DFT-r2SCAN predicts that substitutional boron on the nitrogen site in trigonal C4Hf3N2Zr3 (space group P-3m1, no. 164) (1 out of 6) has a near-Fermi-level density of states (DOS, window half-width ≈ 0.4 eV) of 0.162 states/eV per atom.
HSE03 gives orthorhombic GaO2Tl (space group Ima2, no. 46) a computed maximum bandgap in the neighbourhood of the Fermi energy of 3.156 eV and a computed HOMO-LUMO gap of 3.156 eV.